Simulation summary

| compound | symmetry | theory | result |
|---|---|---|---|
| trigonal SrBi₂O₆ | P3̄1m | r²SCAN | net spin moment 0.00 μB/atom |
| rhombohedral CaReO₃ | R3̄ | r²SCAN | ρ 7.07 g/cc; cohesion energy 5.82 eV atom⁻¹ |